We ran r²SCAN on diffusion of the pair of substitutional Al and a vacancy on Si sites along the (112)[1-10] symmetric tilt grain boundary in C11b WSi2 (remark: not checked against measurements) and found that its defect formation energy at the boundary minus that of the same defect in bulk WSi$_{2}$ is -1.60 eV.
We ran r²SCAN on F on O's site next to N on O's site in HfSiO4 (I41/amd) (in its lowest form at each charge) (remark: not checked against measurements) and found that its relaxation volume in charge state 0 is 3.0 Å³, its biaxial strain coefficient of the formation energy, (001) plane, tensile strain positive, charge state q = 0 is -47 meV/%, its dE_f/dε for uniaxial stress ∥ [100] (ε > 0 in tension, q = 0, min. over orientations) is -49 meV/% and its strain derivative of the defect formation energy for uniaxial stress along [100] (tensile strain positive), charge state 0, maximum over defect orientations is 4 meV/%.